DFT results

DFT (PBEsol) gives BaSrLaNbO<sub>6</sub> [No. 8] (remark: doubtful) a hole mass (harmonic mean over directions) of 3.169 m_e.

DFT (PBEsol) predicts that InAl<sub>2</sub>As<sub>3</sub> [No. 44] (+1% axial strain in the [001] direction) has a hole mass (harmonic mean over directions) of 0.167 m_e, an energy relative to the unstrained cell of 0.478 meV/atom and a uniaxial stress, positive in tension of 0.639 GPa.

HLE16 predicts that BaBiCuSe<sub>3</sub> [No. 63] (lattice fixed to that of BaBiCuTe<sub>3</sub>) has a hole mass (harmonic mean over directions) of 2.747 m_e.

GLLB-SC gives Cd<sub>4</sub>GeSiO<sub>8</sub> [No. 10] (remark: doubtful) a hole mass (harmonic mean over directions) of 2.099 m_e.

r2SCAN meta-GGA gives LuVNO [No. 123] (remark: doubtful) a hole mass (harmonic mean over directions) of 0.677 m_e.

HSE06+D3(BJ) predicts that C10H10Br4N2Pt [C2/m] (on the lattice of C10H10Cl4N2Pt) (remark: doubtful) has a hole mass (harmonic mean over directions) of 1.954 m_e.

vdW-DF2 gives SrPdSb<sub>2</sub>O<sub>6</sub> [No. 146] (remark: doubtful) a hole mass (harmonic mean over directions) of 5.724 m_e.

DFT (PBEsol) predicts that LaBi3Mo4N12 [C2] has a hole mass (harmonic mean over directions) of 0.993 m_e.

vdW-DF-C09 predicts that ZrMo<sub>2</sub>O<sub>8</sub> [No. 164] (+2% axial strain in the [1-100] direction) (remark: doubtful) has a hole mass (harmonic mean over directions) of 3.958 m_e.

PBEsol+D3 gives Xe [No. 225] (8 GPa) a hole mass (harmonic mean over directions) of 0.608 m_e.

HSE06+D3(BJ) gives H<sub>5</sub>PCl<sub>2</sub> [No. 44] (remark: doubtful) a hole mass (harmonic mean over directions) of 8.212 m_e.

TPSS gives IrTeBr [C2/m] a hole mass (harmonic mean over directions) of 0.837 m_e.

r2SCAN meta-GGA predicts that SrO2 [C2/c] (+2.25% shear strain between [010] and [001]) (remark: doubtful: the differences between the cells may be largely numerical noise or rounding) has a hole mass (harmonic mean over directions) of 1.830 m_e.

DFT (PBEsol) predicts that ZrO<sub>2</sub> [No. 137] (remark: doubtful) has a hole mass (harmonic mean over directions) of 1.532 m_e.

r²SCAN+rVV10 predicts that Ge<sub>4</sub>Sb<sub>2</sub>S<sub>7</sub> [No. 166] (uniaxial ε_[1-100] = -3%, ε<sub>⊥</sub> = 0) (remark: doubtful: the gap is so narrow that the bands may be inverted) has a hole mass (harmonic mean over directions) of 0.408 m_e.

revTPSS gives NaLiBeGeSe<sub>4</sub> [No. 82] a hole mass (harmonic mean over directions) of 0.659 m_e.

HSE06+D3 predicts that CBr3F3Si [C2/m] (remark: doubtful) has a hole mass (harmonic mean over directions) of 2.141 m_e.

r2SCAN meta-GGA gives Y<sub>6</sub>WO<sub>12</sub> [No. 148] (uniaxial ε_[0001] = +2%, ε<sub>⊥</sub> = 0) a hole mass (harmonic mean over directions) of 2.248 m_e, an energy relative to the unstrained cell of 4.043 meV/atom and a uniaxial stress, positive in tension of 5.030 GPa.

r2SCAN meta-GGA predicts that Ta3V3N10 [Amm2] has a hole mass (harmonic mean over directions) of 0.456 m_e.

DFT (PBEsol) predicts that Ba<sub>3</sub>SrO<sub>4</sub> [No. 65] has a hole mass (harmonic mean over directions) of 0.925 m_e.

r²SCAN+D3(BJ) gives HfZrSeO<sub>5</sub> [No. 6] (-0.5% axial strain in the [010] direction) (remark: doubtful) a hole mass (harmonic mean over directions) of 0.634 m_e.

MS0 gives In<sub>3</sub>GaAl<sub>2</sub>Sb<sub>5</sub>P [No. 8] a hole mass (harmonic mean over directions) of 0.104 m_e and a median energy of the optical transitions of 3.343 eV.

MS1 predicts that KYHfTiO<sub>6</sub> [No. 216] (8 GPa) has a hole mass (harmonic mean over directions) of 1.180 m_e.

r2SCAN meta-GGA gives MgHg<sub>2</sub>ZnSe<sub>4</sub> [No. 39] (remark: doubtful) a hole mass (harmonic mean over directions) of 0.241 m_e.